DFT results

LDA predicts that orthorhombic chlorine (Cl) (Cmce) (under 3 GPa pressure) has a lowest zone-center optical phonon frequency (negative if imaginary) of 48.39 cm⁻¹.
r2SCAN gives BaCu2GeS4 (I222) a lowest zone-center optical phonon frequency (negative if imaginary) of 34.96 cm⁻¹.
PBEsol gives antiperovskite Lu₃AlC (Pm3̄m) (fixed Lu₃TlC cell) a lowest zone-center optical phonon frequency (negative if imaginary) of 78.84 cm⁻¹.
PET-OMat-S (machine-learned potential) gives monoclinic FeSe₄ (C2/m) a lowest zone-center optical phonon frequency (negative if imaginary) of 102.1 cm⁻¹.